DFT results

Task: estimate the r²SCAN on HSE06 geometries result for a complex of interstitial H and a C vacancy defect in 3C-SiC (F4̄3m) (3C polytype, charge 0, spin 1/2, about C2v symmetry, nucleus: Si with 4 C at 1.87 to 1.89 Å, 3.0 Å from the atom with the most spin, mean of 4 alike) (remark: the isotropic part lacks core polarization).
Answer: A_iso(²⁹Si) -15.1 MHz and ²⁹Si dipolar hyperfine coupling T (A∥ = a_iso + 2T) -1.26 MHz